Calculated properties

LDA predicts that Ag2CaGeS4 [I222, No. 23] (remark: without LO-TO splitting) has a highest-frequency Γ mode without LO–TO splitting of 392 cm^-1.